Calculated properties

Crystal & Symmetry & Case & Method & Remark & Result \\
\hline
gaseous ZnEtF & - & name: ethylfluorozinc & ωB97M-V//ωB97X-D3(BJ) & not checked against measurements; the ion is at best metastable & VDE of the anion 0.90 eV \\
second intermediate in the aqueous cleavage of the Si-O bond of Si(OSiH3)F2-OSiH3 (a cluster model of SiO2) by two HF & - & 3 further explicit waters, etchant at 1 mol/L, its parts already together, associative path; at this point: adduct & B3LYP-D4/C-PCM & - & length of the Si–O bond to the leaving group 1.853 angstrom \\
Ta(NH)Cl5* → Ta(HCl)NCl4* on the N-terminated ε-TaN(10-11) surface & - & - & harmonic transition-state theory on RPBE//rev-vdW-DF2 & the path may rise further; only an estimate, as no saddle converged & 200 °C forward rate constant, log10(k/s⁻¹) 6.9; 300 °C forward rate constant, log10(k/s⁻¹) 8.0; 400 °C forward rate constant, log10(k/s⁻¹) 8.8; log10(k_rev/s⁻¹) at 300 °C 10.4 \\
amorphous HfO2 sandwiched between TiN(001) electrodes with 5.2 additional O atoms/nm² & - & O atom (bonded to 1 Ti at 1.96 Å and 2 Hf at 2.09 to 2.24 Å; 2.3 Å from the defect's centre; 2.1 Å into the amorphous HfO2 from the electrode's outer plane) at an O vacancy (2.1 Å into the amorphous HfO2 from the electrode's outer plane) in a stack & DFT-r2SCAN & one small model of the interface; the stack has a lower, rebuilt form & Bader charge on O in the ground state -1.32 e; on-site electron population difference, core-hole state minus ground state, in bands within ~1 eV of E_F 0.00 \\
dissociation of adsorbed SiClF3 into adsorbed SiClF2 and adsorbed F on the Ru/Si-terminated (110) surface of CsCl-type RuSi & - & - & RPBE//rev-vdW-DF2 & the saddle is mainly another motion than the bond's breaking; the reactant is unbound in this method, so this means little & E_a from the adsorbed reactant 1.34 eV \\
β-trisilicon tetranitride & P63/m, No. 176 & Ge–P complex (GeSi–PSi), C1-symmetric defect with net charge +1 & PBEsol at r2SCAN's lattice & - & mean P–N distance (defect P to 4 N neighbours) 1.658 angstrom \\
ordered In0.125Al0.875N & Cm, No. 8 & substitutional B on the N site (BN), alloy with ordered site occupancy, 2a crystallographic site with 4 adjacent aluminum atoms, 1.94 Å away on average, μ_i set to the energy per atom of each pure element & DFT-HSE06 & not checked against measurements & formation energy for E_F in the middle of the band gap 6.53 eV; lowest-formation-energy charge state at midgap 0.00 e; formation energy at the VBM for charge state +4 0.59 eV; formation energy at the VBM for charge state +1 4.72 eV; formation energy at the VBM for charge state 0 6.53 eV; formation energy at the VBM for charge state -1 9.10 eV \\
polar orthorhombic (space group No. 29) HfO2 with Zr on 75% of cation sites, the dopants arranged to fill adjacent cation planes normal to c in turn & - & zero stress, Zr24Hf8O64 supercell, single domain, axis 1 ∥ long axis, axis 3 ∥ P (fluorite reference) & DFT-r2SCAN & not checked against measurements & stiffness tensor element c11 365 GPa; stiffness tensor element c22 396 GPa; stiffness tensor element c33 388 GPa; stiffness tensor element c23 128 GPa; stiffness tensor element c13 105 GPa; stiffness tensor element c12 140 GPa \\